First-principles data

With PET-OMat-S (machine-learned potential), we obtain for HfTi2V6Mn3 [Immm] a bulk modulus K of 172 GPa.

With optB88-vdW, we obtain for ScMgAl [Imma, No. 74] a calculated band gap of 0.0 eV.

With DFT-HSE06, we obtain for Fe₂PbO₄ [Fd3̄m, No. 227] (remark: not the ground state) a Poisson's ratio (Hill) of 0.425, a polycrystalline longitudinal sound velocity of 5.135 km/s, a vt (polycrystal) of 1.858 km/s and a θD from the mean sound velocity of 266.9 K.

With DFT-HSE06, we obtain for ordered ZrW₀.₅Mo₁.₅N₃ [P312, No. 149] an E_f of -0.7 eV atom⁻¹.

Calculations on ordered AlP₀.₅Sb₀.₅ [Pmc2₁, No. 26] (+1.2% uniaxial strain parallel to [001]) with DFT-r2SCAN yield a calculated band gap of 1.2 eV.

Calculations on CsScSe₂ [R3̄m, No. 166] with DFT-HSE06 yield a calculated Eg^dir of 2.944 eV.

Calculations on Dy₂Ni₂Te [P6̄m2, No. 187] with DFT-HSE06 yield a net magnetization of 2.3 μB per atom.

Calculations on BaSrSn [F4̄3m, No. 216] with PET-MAD-S 1.6+D3(BJ) (machine-learned potential) yield an E_f of -0.8 eV atom⁻¹.

With DFT-r2SCAN, we obtain for BeZn2SeTeS [Cm] an average volume per atom of 22 A^3/atom.

Calculations on ZrVNbN₃ [P3m1, No. 156] (lattice parameters set to ZrTiNbN₃ values) with MACE-MPA-0 (machine-learned potential) (remark: without LO-TO splitting) yield a highest phonon wavenumber at q = 0 (without LO–TO splitting) of 459 1/cm.

Calculations on Ba₃Be₃AsP₂H₃ [R3, No. 146] with DFT-PBEsol yield an E_f of -0.7 eV atom⁻¹.

Calculations on YInCu₂Te₄ [P2/m, No. 10] with DFT-r2SCAN yield an average volume per atom of 28 A^3/atom.

Calculations on Ge₃O₄ [P2₁/c, No. 14] (-0.75% uniaxial strain parallel to [001]) with r2SCAN+rVV10 yield a unit-cell parameter a of 7.519 Å, a b lattice parameter of 4.509 Å, a c lattice constant of 5.268 Å, a mass per unit volume of 5.257 g/cc, a ⟨dNN⟩ of 1.883 Å and a minimum first-shell distance around Ge of 1.877 Å.

Calculations on ordered CdS₀.₅Te₀.₅ [R3̄m, No. 166] (under 2 GPa) with DFT-HSE06 yield a calculated band gap of 0.0 eV.

Calculations on PdAuCuSn₂ [P3m1, No. 156] with DFT-r2SCAN yield an average volume per atom of 19 A^3/atom.

With SG4, we obtain for Ca8Pd3Au [P422] a density of states N(E) averaged over approximately EF ± 0.4 eV of 0.656 states/eV per atom.